Computed values

When Be3B2O3N2 in No. 160 is calculated with DFT-r2SCAN, the ΔE vs. competing phases is 111 meV/atom.

We ran DFT-r2SCAN on the Sc-Pd-Sn compound ScPdSn in No. 216 and found that its ΔE vs. competing phases is 13 meV/atom and its density of states at the Fermi energy is 0.91 per eV per atom.

We ran DFT-r2SCAN on Li17MnTiTa17O36 in No. 8 and found that its ΔE vs. competing phases is 20 meV/atom.

We ran r2SCAN+rVV10 on Cs2PtTe2 in C2/m and found that its ΔE vs. competing phases is -50 meV/atom.

We ran r2SCAN+rVV10 on Os2As2TeSe in No. 4 and found that its ΔE vs. competing phases is 17 meV/atom.

When Si39BC39As in No. 1 is calculated with DFT-r2SCAN, the ΔE vs. competing phases is 32 meV/atom.

We ran r2SCAN+rVV10 on EuMg3(BF4)8 in P-1 and found that its ΔE vs. competing phases is 24 meV/atom.

When ZnSn3O7 (zinc tin oxide) in No. 173 is calculated with DFT-r2SCAN, the ΔE vs. competing phases is 110 meV/atom.

We ran r2SCANh on CuGa15As15At in Cm and found that its ΔE vs. competing phases is 60 meV/atom.

When SmCo2RuB2 (samarium cobalt ruthenium boride) in No. 65 is calculated with DFT-r2SCAN, the ΔE vs. competing phases is 54 meV/atom.

When ZnAu2SiTe4 in P-4 is calculated with DFT-HSE06 (remark: with spin-orbit coupling), the ΔE vs. competing phases is 48 meV/atom.

We ran DFT-r2SCAN on TaMo7Ge4Si12 in No. 123 and found that its ΔE vs. competing phases is 49 meV/atom, its E_coh is 5.31 eV/atom and its density of states at the Fermi energy is 0.12 per eV per atom.

We ran DFT-r2SCAN on OsSi in Pm-3m and found that its ΔE vs. competing phases is 27 meV/atom and its density of states at the Fermi energy is 0.13 per eV per atom.

We ran DFT-r2SCAN on YNb2C3 (yttrium niobium carbide) in No. 164 and found that its ΔE vs. competing phases is 20 meV/atom and its density of states at the Fermi energy is 0.31 per eV per atom.

When LiIn3Al2As4Te2 in No. 115 is calculated with r2SCAN+rVV10 (remark: with spin-orbit coupling), the ΔE vs. competing phases is 31 meV/atom.

When Zn2Si3O8 in No. 212 is calculated with DFT-r2SCAN, the ΔE vs. competing phases is 112 meV/atom.